Calculated properties

Task: estimate the harmonic transition-state theory on r²SCAN+rVV10//rev-vdW-DF2 result for CoCl2* + SiCl3* -> CoCl* + SiCl4* on Co/Si-terminated CoSi2 (110) (remark: the same calculation in rev-vdW-DF2 missed its lab check on barriers; the saddle is only one stage's, and another may be higher; a much lower path may exist; DFT didn't follow the whole path).
Answer: log10(kf/s⁻¹) at 200 °C, per site at unit coverages -10.8, log10(kf/s⁻¹) at 300 °C, per site at unit coverages -6.6, log10(kf/s⁻¹) at 400 °C, per site at unit coverages -3.7 and 300 °C reverse rate constant per site at unit coverages, log10(k/s⁻¹) -6.6

Task: estimate the r²SCAN result for an In atom (bonded to 5 O; 3.69 Å from the defect) (the higher in shift of 2 such) at an O vacancy with one H 3.9 Å away (charge -1; as H on metal; the missing O was bonded to 1 In and 3 Zn; the metals nearest to the vacant site are Zn at 1.5 Å, Zn at 1.7 Å, Zn at 1.8 Å, Zn at 2.6 Å and Zn at 2.9 Å) in a-In-Zn-O (cation ratio In:Zn = 1:3) (remark: not checked against measurements; a learned potential made the glass; metals trap two of the electrons, and in HSE06 such forms are almost never as stable as charge +1; without the cell's charged background, about 0.2 eV higher per unit of positive charge; with the core hole its sign may differ).
Answer: initial-state In 1s core-level shift (CLS) from the mean In binding energy in the defect-free film 0.28 eV and defect-induced initial-state shift in the In 1s binding energy of the same atom 0.05 eV

Task: estimate the r²SCAN+rVV10//rev-vdW-DF2 result for the reaction Co(tmeda)Cl2* + Al* → Co(tmeda)Cl* + AlCl* on Co(0001) (tmeda: tetramethylethylenediamine) (remark: the same calculation in rev-vdW-DF2 missed its lab check; a bond is so stretched that an adsorbate may be little more than its pieces; only an estimate, as no saddle converged).
Answer: barrier height from the separately adsorbed reactants 0.21 eV

Q: What does rev-vdW-DF2 give for *HCOOH → *CHOH + *O on (CH3)3CN*-precovered Mo(110), 1.7 (CH3)3CN* nm⁻² (periodic surface cell of 1.75 square nanometres) (remark: this method missed its lab check on clean surfaces' barriers; any barrier to entering the layer is left out)?
A: The TS energy vs. gas-phase reactant is -1.33 eV.

Q: What does ωB97M-V/SMD//B3LYP-D4 with no outer waters give for [Ti(NH3)(H2O)6]4+ (solvent: water) (capped trigonal prism, S = 0)?
A: The Wiberg bond index (WBI) for Ti–N(ammonia) is 0.59, the smallest Ti–O(water) Wiberg bond index (WBI) is 0.42 and the greatest Ti–Ow Wiberg index among the water ligands is 0.56.

Task: estimate the HSE06 result for Au substituting for Si in 3C-carborundum (3C polytype, charge 0, spin 3/2, about Td symmetry, nucleus: Si with 4 C at 1.88 to 1.89 Å, 6.18 Å from the atom with the most spin, mean of 12 alike) (remark: the isotropic part lacks core polarization).
Answer: ²⁹Si principal hyperfine coupling constant (smallest in magnitude) -0.22 MHz, middle principal silicon-29 HFC value by magnitude -0.28 MHz and largest-magnitude principal value of the ²⁹Si hyperfine tensor -1.19 MHz

Q: What does ωB97M-V/SMD//B3LYP-D4 give for the fourth transition state in the aqueous cleavage of the Al-O bond of Al(OH)2(H2O)-OSi(OH)3 (a cluster model of a silicate of Al) by H2O2 (keeping its O-O bond) (3 further explicit waters, etchant at 1 mol/L, a path on which the metal first binds the new group; at this point: Al-O breaks)?
A: The WBI of the Al–O bond to the leaving group is 0.11.

Task: estimate the r²SCAN+rVV10 result for a surface Hf atom (bonded to 6 O, and to O of the adsorbate; 3.3 Å below the adsorbate-free surface's top heavy atom; one of 2 alike) beside intact adsorbed Ti(OMe)4 on amorphous HfO2 with 6.7 OH groups/nm² (coverage 0.84 × 10¹⁴ cm⁻²) (remark: one small patch, and a learned potential made the glass; a bond of the surface opens).
Answer: length of the shortest hafnium–oxygen bond 2.05 Å, d_max(Hf–O) 2.19 Å and Hf–O bond length to the adsorbate 2.20 Å

Q: What does rev-vdW-DF2 give for acac loss from adsorbed Ru(acac)2(CO)2, giving Ru(acac)(CO)2* and acac*, over Ru(10-15) at a precoverage of 8.9 H atoms per nm² (1.69 nm² cell, acac: acetylacetonate) (remark: the barrier may be too high, as the path starts above the reactants' lowest state; DFT didn't follow the whole path)?
A: The Ru–O distance in the transition state, breaking bond is 2.43 Å, the magnitude of the TS imaginary frequency with the slab atoms held fixed is 79 cm⁻¹, the q_ads(TS), net Bader charge is -1.16 e and the zero-point energy contribution to the forward activation barrier is -0.09 eV.

Task: estimate the r²SCAN result for Al substituting for Hf in hafnium zirconate [Pc] (net magnetization 1 μB (q = 0), 0 μB (q = -1)) (remark: the same atoms are lower as another defect; such values missed their lab check).
Answer: effective vibrational energy ħΩ of the charge 0 state along the 0/-1 configuration coordinate 28 meV, relaxation energy in charge state -1, from the equilibrium geometry of charge state 0 1.30 eV, Huang-Rhys parameter for charge state -1, from the relaxed geometry of charge state 0 31, effective vibrational energy ħΩ of the charge -1 state along the 0/-1 configuration coordinate 37 meV and emission FWHM at 0 K for electron capture in charge state 0 0.58 eV

Q: What does PBEsol on r²SCAN+rVV10 geometries give for bulk body-centred tetragonal (P42/mnm) GaN (remark: not checked against measurements)?
A: The total energy with respect to the bulk wurtzite structure (space group P63mc) is 114.1 meV per cation.

Task: estimate the HSE06 result for Al substituting for Zn near the a-Al2O3/a-InGaZn4O7 interface (site in the amorphous InGaZn4O7 film, 6.9 Å off interface 2, CN = 4 (O)) (remark: one site in one model).
Answer: total spin moment in charge state +1 0.00 μB, shortest interatomic distance from the Al atom to a bonded neighbour, O, charge state +1 1.749 Å and intrinsic atomic orbital (IAO) partial charge of Al in charge state +1 1.14 e

Task: estimate the r²SCAN result for bismuth in place of an tungsten atom in amorphous W64B20N16 (site average) (remark: not checked against measurements; a learned potential made the glass).
Answer: formation energy of the substitutional atom, bulk Bi and W references 4.38 eV

Task: estimate the PBE0-D3(BJ)//ωB97X-D3(BJ) result for the gas-phase dissociative ionization e⁻ + WCl4(OiPr)2 → WCl4(OiPr)⁺ + OiPr + 2 e⁻ (remark: not checked against measurements).
Answer: 0 K thermochemical limit for the reaction 10.70 eV

Q: What does optB88-vdW//rev-vdW-DF2 give for the surface reaction Ir(CH2CHCH2)(CO)3(ads) + O(ads) → Ir(CH2CHCH2)(CO)2(ads) + CO2(ads) on Ir(211) (remark: the same calculation in rev-vdW-DF2 missed its lab check)?
A: The barrier height from the separately adsorbed reactants is 0.83 eV.

Q: What does PBEsol on HSE06 geometries give for the O-Hf pair (O_i–Hf_Al) in corundum (aluminum(III) oxide) (charge +2, spin 1/2, about C1 symmetry, nucleus: O with 1 O at 1.35 Å, 1 Al at 1.78 Å and 1 Hf at 2.45 Å, part of the defect and with the most spin) (remark: the sign means little, as η is near 1)?
A: The e²qQ/h for ¹⁷O is -14.5 MHz.

Task: estimate the PBEsol on HSE06 geometries result for the vacancy-Si pair (V_N–Si_B) in h-boron nitride (at the measured lattice, charge -1, spin 1/2, about C2 symmetry, nucleus: B with 3 N at 1.45 to 1.48 Å, 3.58 Å from the atom with the most spin).
Answer: ¹¹B isotropic HFCC 0.88 MHz, dipolar hyperfine coupling T of ¹¹B (A∥ = a_iso + 2T) 1.46 MHz, ¹¹B quadrupolar coupling constant CQ 3.27 MHz and integrated spin magnetization in the atom's Voronoi volume 0.020 electrons

Task: estimate the LAK on r²SCAN geometries result for Si3Ge (space group P-4m2) with 4.17% of the Si atoms replaced by Tl (1.5×10²¹ cm⁻³) (ordered (non-random) alloy, ordered array of neutral dopants, site adjacent to 2 Si and 2 Ge atoms, undoped-host r2SCAN cell, site point group C2v, SOC off) (remark: not checked against measurements; another form is close in energy, and other methods may prefer it).
Answer: energy of the conduction-band valley on the Γ→Z line at 0.33 of its length relative to the CB minimum, undoped host 0.156 eV and doping-induced change in the energy of the conduction valley at 0.33 of the way along Γ→Z relative to the CBM 0.006 eV

Task: estimate the HSE06 on r²SCAN+rVV10 geometries result for polar Pca2₁ Hf0.5Zr0.5O2 with cation-site fractions of 6.25% Sr and 6.25% W (zero stress, single Hf14Zr14Sr2W2O64 SQS, lowest-energy unconstrained switching path found, 32 f.u. reversed).
Answer: theoretical bandgap (at the transition state) 4.09 eV

Q: What does HSE06 give for the Sc-Cl pair (Sc_Zr–Cl_O) in monoclinic zirconium(IV) oxide (ground-state structure at each charge state q) (remark: not checked against measurements)?
A: The formation enthalpy change ΔHf of the defect (q = +2, EF = E_VBM) at -1.5% hydrostatic volumetric strain is 111 meV, the formation enthalpy change ΔHf of the defect (q = +2, EF = E_VBM) at +1.5% hydrostatic volumetric strain is -147 meV, the change in defect formation energy at -2% biaxial strain in the (001) plane for charge state +2, with the Fermi level at the VBM is 146 meV, the change in defect formation energy at +2% biaxial strain in the (001) plane for charge state +2, with the Fermi level at the VBM is -283 meV, the formation energy relative to the unstrained crystal at -1% strain under [100] uniaxial stress, charge +2, Fermi energy at the valence band edge is 5 meV and the formation energy relative to the unstrained crystal at +1% strain under [100] uniaxial stress, charge +2, Fermi energy at the valence band edge is -12 meV.

Q: What does r²SCAN+rVV10 give for polar Pca2₁ ZrO2 with cation-site fractions of 12.5% Y and 6.25% W (fully relaxed at zero stress, one Zr26Y4W2O64 special quasirandom structure, uniform switching path that exchanges the polar and spacer layers) (remark: this method missed its lab check; real films switch at far lower fields)?
A: The ideal coercive field from the steepest point of the switching energy profile, forward is 7.9 MV/cm and the backward intrinsic coercive field (maximum-slope estimate from the switching path) is 7.7 MV/cm.

Q: What does rev-vdW-DF2 give for the band of the Si-O stretch of O bonded to Hf and Si (mixed with the Hf-O stretch of O bonded to Hf and Si; one mode per cell) at the reacting site before the step O-HfCl3* + HCOOH → O-HfCl2(O2CH)* + HCl (earlier: HfCl4 binds at O-H and loses Cl as HCl) on OH-terminated α-cristobalite SiO2(101) with 4.9 single Si-OH groups per nm² (slab model with a cell area of 1.6 nm²) (remark: such values missed their lab check in r2SCAN+rVV10)?
A: The harmonic normal-mode frequency is 999 cm⁻¹.

Q: What does r²SCAN with a full core hole give for an O atom (neighbours Ga at 1.83 Å (which has 4 O), Zn at 1.98 Å (5 O), Zn at 2.02 Å (4 O), In at 2.24 Å (6 O); 2.24 Å from the defect) at an O vacancy (charge +2; the missing O was bonded to 2 Ga and 2 Zn; nearest metals Ga at 2.1 Å, Zn at 2.2 Å, Zn at 2.3 Å, Ga at 2.4 Å and In at 3.4 Å) in amorphous InGaZnO4 generated with a cooling rate of 3 K/ps (broadening = 1 eV, energy calibrated to expt. ZnO peak) (remark: such values missed their lab check; a learned potential made the glass)?
A: The O K-edge absorption threshold (taken at a cross-section of 0.25 Mb) is 532.02 eV, the absorption-weighted mean photon energy ⟨E⟩ at the O K edge from 528 to 548 eV is 539.12 eV, the 1st peak energy in O K-XANES (of 4 peaks) is 534.7 eV, the energy of the 2nd of 4 maxima in the oxygen K-edge X-ray absorption spectrum is 536.3 eV, the O K-edge XAS peak energy E_peak (3rd of 4) is 537.9 eV and the O K-edge XAS peak position (4th of 4 peaks) is 540.6 eV.

Q: What does binary-encounter-Bethe (BEB) theory on G0W0 levels//ωB97X-D3(BJ) give for gaseous HI (name: hydrogen iodide) (remark: not checked against measurements)?
A: The total ionization cross section at an incident electron energy of 100 eV is 5.29 Å², the total ionization cross section at an incident electron energy of 200 eV is 3.81 Å², the total ionization cross section at an incident electron energy of 500 eV is 2.07 Å² and the total ionization cross section at an incident electron energy of 1000 eV is 1.22 Å².

Q: What does r²SCAN give for InGaZnO4 (space group R3m) with 6.25% Tl substitution on the Ga sublattice (7.7×10²⁰ cm⁻³) (Ga and Zn ordered into separate layers, periodic impurities in the neutral charge state, lattice vectors from r2SCAN before doping, SOC off) (remark: the same calculation in HSE06 missed its lab check)?
A: The theoretical change in Eg with doping (host-like valence edge to host-like conduction edge) is -0.117 eV.

Q: What does r²SCAN+rVV10 with spin–orbit coupling give for CO_Se in free-standing monolayer 1T-PtSe2 (remark: an unsure charge correction; such values missed their lab check)?
A: The double donor level (2+/+) above Ev is -0.91 eV, the double donor level (2+/+) below Ec is 2.31 eV and the vacuum-aligned ε(+2/+1) is -6.66 eV.

Task: estimate the LC-ωPBE-D3(BJ)/SMD//B3LYP-D4 with no outer waters and a literature proton hydration energy result for the ionization of [Pt(C3H2O4)(H2O)2] in water to its conjugate base [Pt(C3H2O4)(OH)(H2O)]⁻ and H⁺ (ligand, in any protonation state: malonate) (remark: the same calculation in ωB97M-V/SMD missed its lab check; the method's mean absolute error on like measurements is 4.1 log units; a structure keeps a stray imaginary mode).
Answer: acid dissociation exponent at 25 °C 5.9

Q: What does TASK on r²SCAN+rVV10 geometries give for a zero-bias MIM junction of FE Hf0.5Zr0.5O2(111) (Pca2_1) with Ru(0001) on both sides (6 cation planes thick, ordered alloy, hcp Ru strained to fit the film, abrupt single-domain model, polarization counted from cubic fluorite, with Pt in place of the metal of the electrode's first plane at its top interface) (remark: not checked against measurements)?
A: The interface-averaged electron Schottky barrier in the up-polarized state minus that in the down-polarized state is -0.27 eV.

Task: estimate the harmonic transition-state theory on r²SCAN+rVV10//rev-vdW-DF2 result for the splitting of surface-bound AlH(CH3)2 into surface-bound Al(CH3)2 and H on the Al/Rh-terminated (110) face of RhAl already carrying 5.9 adsorbed chlorine atoms per square nanometer (periodic surface cell of 1.01 square nanometres) (remark: the same calculation in rev-vdW-DF2 missed its lab check on clean surfaces' barriers; a bond is so stretched that an adsorbate may be little more than its pieces; the layer rearranges into a higher form than its reference, and a lower one may exist; it may split as it lands).
Answer: log10 kf(200 °C) in s⁻¹ 12.7, log10 kf(300 °C) in s⁻¹ 12.8 and log10 kf(400 °C) in s⁻¹ 12.9

Q: What does G0W0@r²SCAN + r²SCAN relaxation energies give for Ag substituting for Be in alpha-beryllium monoxide (remark: less sure for a partly filled d or f shell; the host's gap may be too narrow; not converged with the cell's size; not checked against measurements)?
A: The donor level (+/0) above Ev is 2.40 eV and the acceptor ionization energy (0/-) is 3.66 eV.

Task: estimate the r²SCAN+rVV10 result for the reaction SiCl3* + H* → SiCl2* + HCl(g) (elimination from an adsorbed fragment; the group's Cl leaves with the other site's H) at two bonded surface atoms (Ge-SiCl3 and Ge-H) on otherwise H-terminated Ge(110) (1.36 nm² simulation cell) (remark: not checked against measurements; a state with two lone dangling bonds may have a lower, spin-polarized form).
Answer: activation energy 2.46 eV and ΔE‡_overall, largest rise from any state to a subsequent one, desorption step included 2.46 eV

Task: estimate the PBE0-D3(BJ)/SMD//B3LYP-D4 result for the aqueous cleavage of the Si-Si bond of Si(OH)3-SiH2CH3 (a cluster model of carbon-doped silicon) by water (3 further explicit waters, in pure water, associative path) (remark: this method missed its lab check; the change with temperature is unreliable).
Answer: decadic logarithm of the Eyring–Polanyi rate per bond in s⁻¹ at 80 °C in neat water -6.4 and decadic logarithm of the Eyring–Polanyi rate per bond in s⁻¹ at 160 °C in neat water -4.5